{"formula": "InGaZnO₄ (amorphous, low density, 4.75 g/cm³)", "case": "H on metal at an O vacancy holding two H (charge +2)", "xc": "HSE06 on r2SCAN geometries", "remark": "such values missed their lab check, which had only other elements; a learned potential made the glass; some sites include a lasting rearrangement of the glass", "²H C_Q magnitude (mean of 8 sites) [MHz]": 0.066, "magnitude of the ²H NQCC C_Q, lowest of 8 sites [MHz]": 0.039, "²H C_Q magnitude (max. of 8 sites) [MHz]": 0.084, "1σ width of the distribution of ²H quadrupolar coupling (C_Q) magnitudes over 8 sites [MHz]": 0.016}